Calculated properties

Within SCAN+rVV10, K2PdTe2 [#36] is found to have an effective mass of electrons of 0.49 m0.